DFT results

We ran DFT (r2SCAN) on Sr2FeCrAsO3 in P4/nmm and found that its magnetic moment is 0.00 μB per atom.